{"compound": "CSi8Sn", "space_group": "Cm", "system": "neutral silicon vacancy (V_Si) (site 7 of 8), calculated in a cell of 30 atoms", "method": "DFT-HSE06", "density of states within about 0.4 eV of the Fermi level [states/eV per atom]": 0.261}
{"compound": "hcp Ag", "system": "substitutional tin impurity (Sn_Ag), 1 of 36 replaced", "method": "r2SCAN-L", "remark": "doubtful", "density of states within about 0.4 eV of the Fermi level [states/eV per atom]": 0.264}
{"compound": "Ti3Pd5", "space_group": "P4/mmm", "method": "r2SCAN+SOC", "density of states within about 0.4 eV of the Fermi level [states/eV per atom]": 0.700}
{"compound": "SnSi3", "space_group": "P3m1", "method": "r2SCAN+SOC", "density of states within about 0.4 eV of the Fermi level [states/eV per atom]": 0.070}